{"formula": "rhombohedral PtCa2Se", "sg": "R-3m, rhombohedral", "xc": "PET-OMat-S+D3(BJ) (machine-learned potential)", "frequency of the lowest Γ-point optical mode (negative values denote imaginary frequencies) [cm-1]": 91.64, "directionally averaged lattice thermal conductivity κ_L at 300 K [W/m·K]": 2.417, "lattice contribution to the thermal conductivity normal to the c axis at 300 K [W/m·K]": 2.217, "c-axis phonon thermal conductivity κ_ph at T = 300 K [W/m·K]": 2.816, "average lattice thermal conductivity of the isotopically pure crystal at 300 K [W/m·K]": 2.438}